Simulation summary

Q: What does r²SCAN shifted to the HSE06 gap with spin–orbit coupling give for Ba4BiOSb (I4mm, #107)?
A: The refractive index in the long-wavelength limit is 2.95, the electronic dielectric constant is 8.69, the index of refraction at 589 nm is 3.56, the long-wavelength Δn is 0.091, the optical anisotropy Δn (589 nm) is 0.211 and the optical absorption edge at 1 μm⁻¹ (direct transitions only) is 0.85 eV.